Simulation summary

With PBEsol+SOC, we obtain for ZrNbFe (P4/mmm, No. 123) (1 + 1 superlattice) a density of electronic states g(E) within roughly 0.4 eV on either side of the Fermi level of 0.863 states/eV per atom, a highest spin moment of any atom of 1.039 Bohr magnetons and a maximum on-site orbital magnetic moment (absolute value) of 0.021 Bohr magnetons.
Calculations on an ultrathin sheet of BSe with LDA yield a formation energy of -0.12 eV/atom.
With RPA@r2SCAN, we obtain for TaMoVCrC₂ (Pm, No. 6) (1 + 1 superlattice) a formation energy of -0.34 eV/atom.
Calculations on ScZrP₂ (R3̄m, No. 166) with PET-OMat-S (machine-learned potential) yield a stiffness matrix element C44 of 90.85 GPa, a Poisson's ratio ν_H in the Hill approximation of 0.254, an aggregate compressional wave velocity V_P of 6.789 km/s, an isotropic aggregate V_S of 3.899 km/s and an elastic Debye temperature θ_D of 486.9 K.
Calculations on TaCoNiAl (P3m1, No. 156) (3 + 3 superlattice) with PBEsol+SOC yield a total magnetic moment per atom of 0.22 Bohr magnetons per atom.
Calculations on V2CoIrNi2Si6 (Pc) (2 + 2 superlattice) with HSE yield a computed band gap of 0.56 eV.
Calculations on Co₄LiGaGe₂ (P4/mmm, No. 123) (1 + 1 superlattice) with GGA-PBEsol yield a mass density of 8.574 g/cm3, an average nearest-neighbor distance of 2.428 Å, a unit-cell edge length a of 3.983 Å, a length of lattice vector c of 5.588 Å, an average distance between Ga and its 8 nearest neighbours of 2.423 Å and an average distance between Li and its 8 nearest neighbours of 2.442 Å.
With MN15-L, we obtain for ordered Ta₀.₅Nb₀.₅S₂ (P3̄m1, No. 164) (2 + 2 superlattice) a density of electronic states g(E) within roughly 0.4 eV on either side of the Fermi level of 0.485 states/eV per atom.
Calculations on Tl2K2SeS (Pmc21) (1 + 1 superlattice) with r²SCAN yield an atomic volume of 31.9 Å³/atom.
With rVV10, we obtain for an ultrathin sheet of PbAt₂ (two layers, turned 180°, At over Pb) an ionization potential (IP) of 5.87 eV.
With GGA-PBEsol, we obtain for YInCO (P6₃mc, No. 186) an atomic volume of 15.4 Å³/atom.
Calculations on Co2V2Se3S3 (P-1) (2 + 2 superlattice) with optPBE-vdW yield a formation energy of -0.67 eV/atom.
Calculations on ordered Mo₀.₅W₀.₅O₃ (P3, No. 143) (2 + 2 superlattice) with PET-MAD-S 1.6 (machine-learned potential) yield an atomic volume of 12.1 Å³/atom.
Calculations on SrCaIr2 (Pmc21) with PET-OMAD-S (machine-learned potential) yield a formation energy of -0.19 eV/atom.
Calculations on Ca4Mg3Cd (Im-3m) with optB88-vdW (remark: doubtful: it includes the strain energy of another functional's geometry) yield a formation energy of -0.18 eV/atom.
Calculations on Ti₂AlO (P6₃/mmc, No. 194) with GGA-PBEsol yield a density of electronic states g(E) within roughly 0.4 eV on either side of the Fermi level of 0.548 states/eV per atom.
With GGA-PBEsol, we obtain for Ba2Cu2BiAs (P-3m1) (2 + 2 superlattice) a formation energy of -0.63 eV/atom.
With MACE-MPA-0 (machine-learned potential), we obtain for Fe₂CoNi₂Ir₇ (Cmm2, No. 35) (2 + 2 superlattice) a shear modulus (VRH average) of 139.8 GPa, a VRH-averaged elastic modulus E of 360.9 GPa, a Poisson's ratio ν_H in the Hill approximation of 0.290, an aggregate compressional wave velocity V_P of 5.286 km/s, an isotropic aggregate V_S of 2.873 km/s and an elastic Debye temperature θ_D of 402.3 K.
With r²SCAN, we obtain for Ca2SnPbAsP (P4mm) (1 + 1 superlattice) a formation energy of -0.83 eV/atom.
With GGA-PBEsol, we obtain for ordered CrCoAl₀.₅Ga₀.₅ (Aem2, No. 39) (2 + 2 superlattice) a density of electronic states g(E) within roughly 0.4 eV on either side of the Fermi level of 0.914 states/eV per atom, a spin polarization near E_F of 2.95 % and a highest spin moment of any atom of 0.115 Bohr magnetons.
With SevenNet-0 (machine-learned potential), we obtain for NiPtGe₄ (P2₁2₁2, No. 18) (2 + 2 superlattice) (remark: doubtful: it relaxed to a cell whose proportions differ from the given one's by over 8%) an incompressibility of 100 GPa.
With PET-OMat-S (machine-learned potential), we obtain for IrFe₂Co₂Ni (P2, No. 3) (1 + 1 superlattice) an atomic volume of 11.8 Å³/atom.
Calculations on WRh2 (Cmcm) with WC yield a density of electronic states g(E) within roughly 0.4 eV on either side of the Fermi level of 0.736 states/eV per atom.
Calculations on YCoFeSiGe (Pmn2₁, No. 31) (2 + 2 superlattice) with GGA-PBEsol yield a formation energy of -0.73 eV/atom.
With r²SCAN, we obtain for Hf₄GaGe (P4/mbm, No. 127) (2 + 2 superlattice) a computed band gap of 0.00 eV.
Calculations on AgAsS (Pnma, No. 62) with SG4 yield an atomic volume of 22.6 Å³/atom.
Calculations on Hf2ZrTaW4Si4 (Amm2) (1 + 1 superlattice) with HSE yield a computed band gap of 0.00 eV.
With GGA-PBEsol, we obtain for Cr3Mo3Si2 (R-3) (2 + 2 superlattice) a formation energy of -0.34 eV/atom.
With BEEF-vdW, we obtain for PdPt2NiSiGe (P3m1) (3 + 3 superlattice) (remark: doubtful: it includes the strain energy of another functional's geometry) a formation energy of -0.42 eV/atom.
With r²SCAN, we obtain for HfPdRuCu (P4/mmm, No. 123) (1 + 1 superlattice) a formation energy of -0.53 eV/atom.
Calculations on Y2Co3RuSi4 (P-4m2) with AM05 (remark: doubtful: it includes the strain energy of another functional's geometry) yield a formation energy of -0.91 eV/atom.
Calculations on CeCuSi (P63/mmc) with MACE-MPA-0 (machine-learned potential) yield a formation energy of -0.56 eV/atom.